Compound	Space group	System	Functional	Remark	Result
the gas-phase reaction Al(vinyl)3 → Al(vinyl)2 + vinyl	-	-	a collision-limit estimate on ωB97M-V//PBE0-D3(BJ)	not checked against measurements	log10 of an upper bound on the high-pressure rate constant in s⁻¹ at 200 °C -24.4; log10 of an upper bound on the high-pressure rate constant in s⁻¹ at 300 °C -16.8; log10 of an upper bound on the high-pressure rate constant in s⁻¹ at 400 °C -11.4
a-SiO2 (4.1 OH/nm²)	-	reaction [C4H7O2]* + Hf(NMe2)4 → NMe2* + [C4H7O2]Hf(NMe2)3 (Hf(NMe2)4 = tetrakis(dimethylamido)hafnium) at a full inhibitor layer of butanoic acid (bound by nPrCOOH + OH* → C4H7O2* + H2O; 3.4 per nm²), less one molecule per cell,, lateral cell area: 1.45 nm²	r2SCAN+rVV10	an unconfirmed saddle; one patch of a glass that a learned potential made; the slab has a lower form	d(Hf–O) of the reacting pair at the TS 3.21 Å; d(N–Si) of the reacting pair at the TS 2.95 Å; d(Hf–N) of the reacting pair at the TS 2.20 Å; d(O–Si) of the reacting pair at the TS 1.96 Å
TiAl	P4/mmm	free-standing 0.47 nm diameter [110] nanowire, indices of the four-atom cell, 3 atoms per repeat, as Al2Ti	RPBE on rescaled r2SCAN geometries	this method missed its lab check on elements' work functions; the relaxation wasn't fully converged	work function 3.78 eV
*CH2N → *HCN + *H on the Al/Ni-terminated NiAl(110) facet	-	-	optB88-vdW//rev-vdW-DF2	the same calculation in rev-vdW-DF2 missed its lab check	activation energy from the adsorbed reactant 1.32 eV